Computed values

Within HSE, Ba2Ag5BiS6 (C2/m) is found to have a calculated maximum bandgap in the neighbourhood of the Fermi energy of 2.096 eV and a calculated HOMO-LUMO gap of 2.096 eV. Ga incorporated on the Zn sublattice in trigonal ZnCd2Mg3S6 (P3m1) (substitution level 1/4) was studied in HSE (remark: doubtful), where its calculated maximum bandgap in the neighbourhood of the Fermi energy equals 1.915 eV, its total magnetic moment per cell equals 0.500 μB and its maximum atom-resolved spin moment equals 0.172 μB.